First-principles data

TaSiAs (space group P4/nmm) by r2SCAN => density 9.78 g/cm³, energy above competing phases -50 meV/atom, cohesive energy 5.68 eV/atom, states at Fermi level 0.24 per eV per atom